## WTa2Al6O9 (P321)
r²SCAN results
density: 7.86 g/cm³
energy above competing phases: 37 meV/atom
cohesive energy: 6.68 eV/atom
states at Fermi level: 0.16 per eV per atom

## CrSi2O2N3 (Imm2)
r²SCAN+rVV10 results
density: 3.19 g/cm³
cohesive energy: 5.71 eV/atom

## FeMnSi4 (P4/mmm)
r²SCAN results
density: 4.94 g/cm³
cohesive energy: 4.65 eV/atom
states at Fermi level: 0.28 per eV per atom

## CoSrSb2S5 (P2_1/m)
r²SCAN results
density: 4.10 g/cm³
energy above competing phases: 92 meV/atom
cohesive energy: 3.70 eV/atom